Computed values

At the GGA-PBE level, Cs5RbBr6 in P2/m (uniaxially strained by -1.6% along [100]) shows an E_strain of 0.624 meV atom⁻¹ and a uniaxial tensile stress (negative in compression) of -0.284 GPa.